Calculated properties

Q: What does PBEsol give for a neutral C-site vacancy (V_C) (site 3 of 3) in Ti3Ta2Al2C3 [#160] (40-atom cell, μ_i = μ_i(pure element))?
A: The formation energy is 3.34 eV.

Task: estimate the LDA result for an I dopant on a S site (I_S) (site 1 of 2) in TaS2H [#160] (1 out of 14) (remark: doubtful: it includes the strain energy of another functional's geometry).
Answer: substitution energy 1.85 eV

Q: What does rev-vdW-DF2 give for the Ti2TaSi2 (101) surface [#127] (d_slab = 9.0 Å)?
A: The density of states within about 0.2 eV of the Fermi level is 0.723 states/eV per atom.

Q: What does PBEsol give for the (010) facet of AgF2 (argentic fluoride) [#60] (d_slab = 15.9 Å) (remark: doubtful)?
A: The work function is 7.21 eV.

Task: estimate the HISS+SOC result for anosovite-type tritantalum pentanitride.
Answer: computed widest gap near the Fermi level 2.889 eV and computed gap between filled and empty levels 2.889 eV

Q: What does AM05 give for Sb substituting for S (site 1 of 2) in UScS3 [Cmcm] (16.7% Sb)?
A: The density of states within about 0.4 eV of the Fermi level is 1.309 states/eV per atom, the spin polarisation near the Fermi level is 73.97 %, the net spin moment of the cell is 4.484 μB and the largest spin moment on one atom is 2.097 μB.

Q: What does PBEsol give for a C dopant on a B site (C_B) in Fe2Rh6B [#225] (1 out of 4)?
A: The substitution energy is 0.89 eV.

Q: What does r2SCAN give for the Ba6O5F (010) surface [#12] (d_slab = 5.8 Å)?
A: The density of states within about 0.2 eV of the Fermi level is 0.349 states/eV per atom.

Q: What does r2SCAN give for a neutral Sn-site vacancy (V_Sn) (5-fold site) in Ca2Pt4ZnSn3 [#115] (30 atoms per supercell)?
A: The density of states within about 0.4 eV of the Fermi level is 0.462 states/eV per atom.

Task: estimate the HSE06 result for the KNaNbOF5 (100) surface [#129] (d_slab = 11.9 Å).
Answer: electron affinity 3.26 eV

Task: estimate the r²SCAN+D3(BJ) result for the (110) facet of ZnTiO3 (zinc metatitanate) [#2] (d_slab = 11.7 Å).
Answer: electron affinity 2.87 eV

Task: estimate the r2SCAN result for Co7Ge2Si2 [P-6m2].
Answer: lattice constant a 3.866 Å and lattice constant c 10.01 Å